DFT results

aqueous Al-As scission with H<sub>3</sub>PO<sub>4</sub> as the etching species (Al(OH)<sub>2</sub>(H<sub>2</sub>O)-AsH<sub>2</sub> cluster for AlAs) (extra explicit waters: 3, etchant: 1 M, path: new group binds to the metal first) was studied in PBE0-D3(BJ)/SMD//B3LYP-D4 (remark: this method missed its lab check; in ωB97M-V/SMD it lies below a neighboring minimum, so is no barrier from that side; includes the metal's uptake of water; the metal may hold too few waters), where its relative Gibbs energy of TS4 (Al-As bond breaking, 25 °C, separated reactants set to zero) equals -69.3 kJ/mol.
Within LC-ωPBE-D3(BJ)/SMD//B3LYP-D4, water attack on the Si-O bond of Si(OH)<sub>2</sub>F-OH, assisted by H<sub>3</sub>PO<sub>4</sub>, in aqueous solution (3 additional explicit water molecules, 1 M etchant, associative mechanism) (remark: this method missed its lab check) is found to have a relative Gibbs energy of TS4 (Si-O bond breaking, 25 °C, separated reactants set to zero) of 56.5 kJ/mol and a Gibbs free energy of the product complex relative to the separated reactants at 25 °C of 14.8 kJ/mol.
the aqueous cleavage of the Si-O bond of SiF3-OSn(OH)3 (a cluster model of a silicate of Sn) by H3PO4 (3 further explicit waters, etchant at 1 mol/L, associative path) was studied in ωB97M-V/C-PCM//B3LYP-D4 (remark: this method missed its lab check; in ωB97M-V/SMD it lies below a neighboring minimum, so is no barrier from that side; includes the metal's uptake of water; the metal may hold too few waters; forms with a further bridge, which can be much lower, were left out), where its TS4 Gibbs energy ΔG referenced to the separate reactants at 25 °C (transfer of hydrogen) equals -41.9 kJ/mol.
Within PBE0-D3(BJ)/SMD//B3LYP-D4, hydrolytic Si–O bond cleavage in the gallium silicate cluster SiF<sub>3</sub>-OGa(OH)<sub>2</sub>(H<sub>2</sub>O) with aqueous H<sub>3</sub>O⁺ as the acid (3 additional explicit water molecules, 1 M etchant, associative mechanism) (remark: this method missed its lab check; includes the metal's uptake of water; the metal may hold too few waters; forms with a further bridge, which can be much lower, were left out) is found to have a ΔG(TS4) vs. separated reactants (Si-O breaks, H transfer, 25 °C) of 29.6 kJ/mol and a Gibbs free energy of the product complex relative to the separated reactants at 25 °C of 0.5 kJ/mol.
aqueous-phase scission of the zirconium–oxygen bond in Zr(OH)<sub>3</sub>-OZr(OH)<sub>3</sub> (a molecular model for ZrO<sub>2</sub>) by the HF<sub>2</sub>⁻ ion (explicit solvation +1 H₂O, etchant 1 mol·L⁻¹, initial binding of the incoming group at the metal) was studied in ωB97M-V/C-PCM//B3LYP-D4 (remark: this method missed its lab check; in ωB97M-V/SMD it lies below a neighboring minimum, so is no barrier from that side; includes the metal's uptake of water; the metal may hold too few waters; with so few waters the separated reactants lie too high, so the etchant seems too reactive; forms with a further bridge, which can be much lower, were left out), where its relative Gibbs energy of TS4 (Zr-O bond breaking, 25 °C, separated reactants set to zero) equals -100.2 kJ/mol.
Within r²SCAN-D4/SMD//B3LYP-D4, the oxidation of the In–P bond in the InP cluster model In(OH)<sub>2</sub>(H<sub>2</sub>O)-PH<sub>2</sub> by H<sub>2</sub>O<sub>2</sub> in aqueous solution (2 additional explicit water molecules, 1 M etchant, stepwise oxidation) (remark: this method missed its lab check; includes the metal's uptake of water; the metal may hold too few waters) is found to have a ΔG(TS4) vs. separated reactants (In-O formation, 25 °C) of -321.1 kJ/mol, a Gibbs energy of the fourth intermediate relative to the separated reactants (with the bond whole and a new group other than water on the metal after the oxidant has split, 25 °C) of -327.1 kJ/mol, a Gibbs free energy change from the isolated reactants to the fifth transition state, which involves 2 hydrogen transfers, at 25 °C of -314.4 kJ/mol, a Gibbs energy of the fifth intermediate relative to the separated reactants (with the bond whole and a new group other than water on the metal after the oxidant has split, 25 °C) of -331.2 kJ/mol, a Gibbs energy of the sixth transition state relative to the separated reactants (In-P breaks and H transfer, 25 °C) of -278.2 kJ/mol and a Gibbs free energy of the product complex relative to the separated reactants at 25 °C of -432.9 kJ/mol.
the aqueous cleavage of the Ta-O bond of TaO(OH)2-OTaO(OH)2 (a cluster model of Ta2O5) by HF2⁻ (6 further explicit waters, etchant at 1 mol/L, a path on which the metal first binds the new group) was studied in PBE0-D3(BJ)/SMD//B3LYP-D4 (remark: this method missed its lab check; no saddle was found, so a constrained structure stands in for it; includes the metal's uptake of water; the metal may hold too few waters; forms with a further bridge, which can be much lower, were left out), where its relative Gibbs energy of TS4 (Ta-O bond breaking, 25 °C, separated reactants set to zero) equals -82.1 kJ/mol.
the aqueous cleavage of the Si-N bond of Si(NH2)F2-NHSiH3 (a cluster model of silicon nitride) by H3PO4 with H3O⁺ (3 further explicit waters, etchant at 1 mol/L, its parts already together, associative path) was studied in PBE0-D3(BJ)/SMD//B3LYP-D4 (remark: this method missed its lab check; in ωB97M-V/SMD it lies below a neighboring minimum, so is no barrier from that side), where its TS4 Gibbs energy ΔG referenced to the separate reactants at 25 °C (transfer of hydrogen) equals -73.4 kJ/mol.